crystal; space group; functional; remark; incompressibility [GPa]; experiment
rhombohedral Al7NP6; R3m; MACE-MPA-0 (machine-learned potential); -; 98; -
monoclinic Sn7Si5; Pm; PET-MAD-S 1.6 (machine-learned potential); -; 54; -
monoclinic C14H8S2; P21/c; PET-OMAD-S+D3(BJ) (machine-learned potential); -; 12; -
cubic GaRhFeZr; F-43m; DFT (PBEsol); -; 199; -
monoclinic ScHgCuTe3; Cm; DFT (PBEsol); -; 48; -
BeCdSnO4; I-4; r2SCAN meta-GGA; -; 94; -
trigonal Al2GaAs3; P3m1; r2SCAN meta-GGA; -; 75; -
TlHBr2; I4/mcm; WC; -; 20; -
orthorhombic Al2CoMn2B2; Cmmm; SevenNet-0 (machine-learned potential); doubtful: it relaxed to a cell whose proportions differ from the given one's by over 8%; 200; -
WLi6; Fm-3m; PET-OMAD-S (machine-learned potential); -; 25; -
orthorhombic Au3Nb; Pmmn; DFT (PBEsol); -; 196; -
monoclinic C20H28F2O4; P21/c; HSE06+D3(BJ); -; 9; -
Pt; Fm-3m; r2SCAN meta-GGA; -; 274; bulk modulus 275.3 GPa
hexagonal TlY2RbSe4; P-6m2; DFT (PBEsol); -; 42; -
orthorhombic AuPd2V; Cmcm; SevenNet-0 (machine-learned potential); not the ground state; 175; -
hexagonal TlMg7; P-6m2; DFT (PBEsol); -; 38; -